DFT results

Sc2TiO5 [Cmc2_1, orthorhombic], gap: HSE06, wavelength: 589, thickness: 500 / r²SCAN / calculated Kane energy of the transition across the least direct gap: 0.38 eV
ordered Mg0.5Hg0.5Se [I-42d, tetragonal] / r²SCAN / calculated Kane energy of the transition across the least direct gap: 2.65 eV
Na5GdMo4O16 [I4_1/a, tetragonal] / r2SCAN+U / calculated Kane energy of the transition across the least direct gap: 0.00 eV / calculated height of the onset of absorption above the band gap: 0.12 eV / birefringence at 589 nm: 0.006 / refractive index at 589 nm: 2.05
Ba8Mn8O21 [Pm, monoclinic], gap: HSE06, wavelength: 589, thickness: 500 / r2SCAN+U / calculated Kane energy of the transition across the least direct gap: 0.00 eV